DFT results

Formula & Symmetry & Method & Mean nearest-neighbor distance dNN(P) [Å] \\
\hline
K3BP2 & C2/c & r²SCAN & 1.770 \\